First-principles data

InGaZnO₄ (amorphous, low density, 4.75 g/cm³), In atom (neighbours O at 2.01, 2.07, 2.14, 2.16 and 2.36 Å; nearest metal Ga at 3.29 Å; 4.99 Å from the defect) at an O vacancy (charge +1; the missing O was bonded to 1 In and 2 Ga; nearest metals Ga at 1.9 Å, In at 2.2 Å, Ga at 2.6 Å, Zn at 3.2 Å and Zn at 3.3 Å) by HSE06 on r²SCAN geometries (remark: a learned potential made the glass; this form is never the stable one in HSE06) -> s-orbital spin population in the atom's PAW sphere 0.006 electrons, spin-up minus spin-down p occupancy of the atom's PAW sphere 0.003 electrons, local d spin magnetization in the PAW sphere 0.001 electrons
Mo(HCl)NCl₃ on Mo/N-terminated β-Mo₂N(001) by r²SCAN+rVV10//rev-vdW-DF2 (remark: the same calculation in rev-vdW-DF2 missed its lab check; some starts fell apart, so it may be short-lived) -> formation energy (reference phases: Mo(s), HCl(g), NH₃(g), H₂(g)) -5.58 eV
Rh [Fm3̄m], off-center O on the Rh site by PBEsol + defect scattering theory -> Δρ0/c in the dilute limit 3.92 μΩ cm per at.%
Th segregated at the Σ3 (112)[11̄0] symmetric tilt grain boundary in fcc Ir, solute coverage of one atom per 0.72 nm² by r2SCAN (remark: not checked against measurements) -> free surface segregation energy E_seg (bulk Ir substitutional reference, as-cleaved solute site, exothermic negative) -4.28 eV